| compound | system | functional | remark | d<sub>min</sub>(C_ads-Ti_surf) [Å] | largest-magnitude change in C-C bond length on adsorption (signed) [Å] | largest C-N bond length change upon adsorption [Å] | largest N-H bond length change upon adsorption [Å] |
|---|---|---|---|---|---|---|---|
| pyrrole adsorbed on TiN(111), with a full layer of O in the places of the next N | intact molecule, surface coverage 1.08 nm^-2 | r2SCAN+rVV10 | an idealized termination; a bond of the surface opens | 2.34 | 0.021 | -0.013 | 0.010 |